Compound & Space group & System & Functional & Remark & Result \\
\hline
ZrV3Mo2N6 & P3m1 & Cr substituting for Mo (site 1 of 2), 16.7% Cr & r²SCAN & - & DOS near EF (about ±0.4 eV) 0.531 states/eV per atom \\
Mo5N8V3 & P-3m1, #164 & chlorine-for-nitrogen substitution (next to 3 Mo and 3 V), on 1 of 16 sublattice sites & HSE06 & - & DOS near EF (about ±0.4 eV) 0.298 states/eV per atom \\
AuNi8PdV2 & P-4m2, #115 & - & PBEsol & doubtful: the average over energy may be far from the value at the Fermi level itself, and can even change the other way & DOS near EF (about ±0.4 eV) 1.036 states/eV per atom \\
Co4Mg3Si4 & I-43m, #217 & zinc-for-magnesium substitution, on 1 of 12 sublattice sites & HSE06 & - & DOS near EF (about ±0.4 eV) 0.279 states/eV per atom \\
AgPt2 & P3, #143 & neutral platinum on the silver site (next to 3 Ag and 9 Pt), 36-atom host supercell & r²SCAN+SOC & - & DOS near EF (about ±0.4 eV) 0.821 states/eV per atom \\
Nb2Pt & P4/nmm, #129 & - & PBEsol & - & DOS near EF (about ±0.4 eV) 0.837 states/eV per atom \\
Ca5Ge3 & I4/mcm, #140 & neutral calcium vacancy defect (5-fold site), 32-atom host supercell & LDA & doubtful: the average over energy may be far from the value at the Fermi level itself, and can even change the other way & DOS near EF (about ±0.4 eV) 0.549 states/eV per atom \\
CoTi2W & Cmmm, #65 & - & PBEsol & - & DOS near EF (about ±0.4 eV) 0.896 states/eV per atom; isotropic shear modulus μ (Hill approximation) 68.16 GPa; Hill-averaged Young's modulus 183.4 GPa; maximum site-projected spin moment 0.000 μ_B; νH 0.346; longitudinal wave speed cL in a polycrystal 5.391 km s⁻¹ \\
4Hb-S2Ta & P6_3/mmc, #194 & iodine-for-sulfur substitution (site 1 of 2), on 1 of 24 sublattice sites & rVV10 & - & DOS near EF (about ±0.4 eV) 0.566 states/eV per atom \\
MoP & P3m1 & Sn substituting for Mo, 1 in 18 & LDA & - & DOS near EF (about ±0.4 eV) 0.448 states/eV per atom \\
MgSc2Zn & P4/mmm & neutral Sc-on-Zn antisite, 32-atom cell & GAM & - & DOS near EF (about ±0.4 eV) 1.058 states/eV per atom \\
Au8Ti & I4/mmm, #139 & neutral gold vacancy defect (next to 10 Au and 2 Ti), 27-atom host supercell & SOGGA11 & - & DOS near EF (about ±0.4 eV) 0.705 states/eV per atom \\
Al8Pd4Sr & C2/m, #12 & gold-for-palladium substitution, on 1 of 8 sublattice sites & r²SCAN+SOC & - & DOS near EF (about ±0.4 eV) 0.252 states/eV per atom \\
AuPt2Zn & P4/mmm, #123 & - & r²SCAN & - & DOS near EF (about ±0.4 eV) 0.376 states/eV per atom \\
CaCo4La & F-43m, #216 & neutral calcium on the cobalt site, 24-atom host supercell & r²SCAN+rVV10 & - & DOS near EF (about ±0.4 eV) 0.839 states/eV per atom; spin polarization near the Fermi level -50.30 %; total spin magnetic moment of the cell 16.3 μ_B; maximum site-projected spin moment 1.513 μ_B \\
Ag5Cu3 & P4/mmm, #123 & - & r²SCAN & - & DOS near EF (about ±0.4 eV) 0.281 states/eV per atom \\
Fe7Ir & P4/mmm, #123 & - & r²SCAN & - & DOS near EF (about ±0.4 eV) 0.659 states/eV per atom; spin polarization near the Fermi level -43.66 %; maximum site-projected spin moment 2.911 μ_B \\
AgGeSc & P-6m2, #187 & aluminum-for-germanium substitution, on 1 of 12 sublattice sites & HSE06 & - & DOS near EF (about ±0.4 eV) 0.179 states/eV per atom \\
Co3Zn & P-6m2, #187 & - & PBEsol+SOC & - & DOS near EF (about ±0.4 eV) 0.977 states/eV per atom; maximum site-projected spin moment 1.576 μ_B; magnitude of the largest atomic orbital magnetic moment 0.079 μ_B \\
GaIn3P2Sb2 & Pm, #6 & neutral phosphorus vacancy defect (next to 2 Ga and 2 In), 32-atom host supercell & r²SCAN & - & DOS near EF (about ±0.4 eV) 0.176 states/eV per atom \\
Ag4Ba2GeSn3 & Amm2, #38 & - & PBEsol & - & DOS near EF (about ±0.4 eV) 0.375 states/eV per atom; isotropic shear modulus μ (Hill approximation) 28.66 GPa; Hill-averaged Young's modulus 74.29 GPa; maximum phonon frequency at Γ (simulation cell) 200.4 cm^-1; mixing energy relative to BaAg2Sn2 and BaAg2Ge2 in the I4/mmm structure -4.965 meV/atom; νH 0.296 \\
B2Rh5Sc2Zn & P4/mbm, #127 & selenium-for-boron substitution, on 1 of 8 sublattice sites & r²SCAN+SOC & - & DOS near EF (about ±0.4 eV) 0.332 states/eV per atom \\
orthorhombic B4Fe & - & - & BEEF-vdW & - & DOS near EF (about ±0.4 eV) 0.372 states/eV per atom \\
Sc4PtZn2Ga & R-3m & - & HSEsol & - & DOS near EF (about ±0.4 eV) 0.387 states/eV per atom \\
Al12RhRu & Amm2, #38 & - & BEEF-vdW & - & DOS near EF (about ±0.4 eV) 0.322 states/eV per atom \\
L12 Rh3Ti & - & aluminum-for-titanium substitution, on 1 of 8 sublattice sites & r²SCAN+SOC & - & DOS near EF (about ±0.4 eV) 0.833 states/eV per atom \\
Hf3Zr3FeSn2 & P-62m & - & r²SCAN+rVV10 & - & DOS near EF (about ±0.4 eV) 0.859 states/eV per atom; mixing energy relative to Zr6FeSn2 and Hf6FeSn2 in the P-62m structure 36.19 meV/atom \\
FeMoV2 & P4/mmm, #123 & cobalt-for-iron substitution, on 1 of 8 sublattice sites & PBEsol & - & DOS near EF (about ±0.4 eV) 0.871 states/eV per atom; spin polarization near the Fermi level 5.94 %; total spin magnetic moment of the cell 1.261 μ_B; maximum site-projected spin moment 0.872 μ_B \\
Pd2Y3Zn & P-3m1, #164 & neutral yttrium vacancy defect (next to 4 Pd and 4 Zn), 36-atom host supercell & r²SCAN+SOC & - & DOS near EF (about ±0.4 eV) 0.665 states/eV per atom \\
Pt2Rh2Ti3 & C2/m, #12 & aluminum-for-platinum substitution, on 1 of 8 sublattice sites & r²SCAN+rVV10 & - & DOS near EF (about ±0.4 eV) 0.777 states/eV per atom \\
Fe3Rh4Cu & P4/mmm & Mn substituting for Cu, 1 in 4 & r²SCAN & - & DOS near EF (about ±0.4 eV) 0.444 states/eV per atom; spin polarization near the Fermi level -19.61 %; total spin magnetic moment of the cell 58.8 μ_B; maximum site-projected spin moment 3.931 μ_B \\
CoFe6Ge & P4/mmm, #123 & - & PBEsol & - & DOS near EF (about ±0.4 eV) 0.862 states/eV per atom; spin polarization near the Fermi level -18.81 %; maximum site-projected spin moment 2.409 μ_B \\